First-principles data

(2×1)-reconstructed Si(100) carrying one F on every dimer atom, etch step (*Si)2(*SiF)SiF → the surface without it + SiF2(g) (SiF2 leaving, with its neighbour's F), simulation cell with a 1.18 nm² cross-section parallel to the surface; r2SCAN+rVV10 (remark: the saddle covers only part of the step); Si-F distance at the transition state (a bond that the reaction forms) 1.77 Å; Si-F distance at the transition state (a bond that the reaction breaks) 2.11 Å; Si-Si distance at the transition state (a bond that the reaction breaks, shortest of 3) 2.35 Å; Si-Si distance at the transition state (a bond that the reaction breaks, longest of 3) 2.42 Å; lower bound on the transition state's imaginary frequency 176 cm-1
amorphous SiO2 with an OH coverage of 4.1 nm⁻², etch step (*O)3Si(OH) + HF(g) → (*O)3SiF + H2O(g) (HF replacing OH), initial first coordination shell of one Si: four O neighbors at 1.60, 1.63, 1.64, 1.64 Å, in-plane cell area 1.45 nm²; r2SCAN+rVV10 (remark: one patch of a glass that a learned potential made; one site of one small amorphous model; the surface is metastable, as it has a lower form); Si-F distance at the transition state (a bond that the reaction forms) 2.02 Å; O-H distance at the transition state (a bond that the reaction forms) 1.12 Å; F-H distance at the transition state (a bond that the reaction breaks) 1.25 Å; Si-O distance at the transition state (a bond that the reaction breaks) 1.77 Å; lower bound on the transition state's imaginary frequency 612 cm-1
amorphous Si3N4 slab bearing 4.3 NH2 and 4.3 NH per square nanometer of surface, etch step (*N)2(*NH)Si(NH2) + HF(g) + HF(g) → (*N)2SiF(NH2)···*NH2 + HF(g) (HF adding across the Si-N back bond (to *NH), with a second HF as the proton's relay), at the Si that starts bonded to N at 1.71, N at 1.71, N at 1.81 and N at 1.85 Å, 1.16 nm² cell; r2SCAN+rVV10 (remark: one patch of a glass that a learned potential made; one site of one small amorphous model; the saddle covers only a later part of the step; the surface is metastable, as it has a lower form); Si-F distance at the transition state (a bond that the reaction forms) 2.11 Å; F-H distance at the transition state (a bond that the reaction forms) 1.01 Å; N-H distance at the transition state (a bond that the reaction forms) 1.03 Å; F-H distance at the transition state (a bond that the reaction breaks, shorter of two) 1.36 Å; F-H distance at the transition state (a bond that the reaction breaks, longer of two) 2.30 Å
Si0.5Ge0.5(100)-(2×1), with one F on each dimer atom, etch step (*Ge)(*GeF)(*Si)SiF + HF(g) → (*Ge)(*GeF)SiF2 + *SiH (HF breaking the Si-Si back bond), at the Si that starts bonded to F at 1.59, Si at 2.35, Ge at 2.39 and Ge at 2.47 Å, whose 2.35 Å bond breaks, 1.22 nm² cell; r2SCAN+rVV10 (remark: one random arrangement of the alloy); Si-F distance at the transition state (a bond that the reaction forms) 1.85 Å; Si-H distance at the transition state (a bond that the reaction forms) 1.99 Å; F-H distance at the transition state (a bond that the reaction breaks) 1.05 Å; Si-Si distance at the transition state (a bond that the reaction breaks) 2.82 Å; lower bound on the transition state's imaginary frequency 485 cm-1
amorphous Si2N2O with 1.7 NH2, 3.4 OH and 3.4 NH per nm², etch step (*NH)2(*O)Si(OH) + HF(g) + NH3(g) → (*NH)2(*O)SiF + H2O(g) + NH3(g) (HF replacing OH, with NH3 as the proton's relay), at the Si that starts bonded to O at 1.62, O at 1.66, N at 1.70 and N at 1.73 Å, whose 1.62 Å bond breaks, 1.18 nm² cell; r2SCAN+rVV10 (remark: one patch of a glass that a learned potential made; one site of one small amorphous model; the saddle covers only a later part of the step; the surface is metastable, as it has a lower form); Si-F distance at the transition state (a bond that the reaction forms) 1.67 Å; N-H distance at the transition state (a bond that the reaction forms) 1.01 Å; O-H distance at the transition state (a bond that the reaction forms) 1.06 Å; F-H distance at the transition state (a bond that the reaction breaks) 2.40 Å; N-H distance at the transition state (a bond that the reaction breaks) 1.55 Å; Si-O distance at the transition state (a bond that the reaction breaks) 1.93 Å
SiC (4H polytype, (0001) surface, one OH on every top Si), etch step (*C)3Si(OH) + HF(g) → (*C)2SiF(OH) + *CH (HF breaking the Si-C back bond), computational cell spanning 0.98 nm² in the surface plane; r2SCAN+rVV10 (remark: on the hexagonally stacked one of this polytype's two terraces); Si-F distance at the transition state (a bond that the reaction forms) 1.83 Å; C-H distance at the transition state (a bond that the reaction forms) 1.37 Å; F-H distance at the transition state (a bond that the reaction breaks) 1.14 Å; Si-C distance at the transition state (a bond that the reaction breaks) 2.21 Å; lower bound on the transition state's imaginary frequency 812 cm-1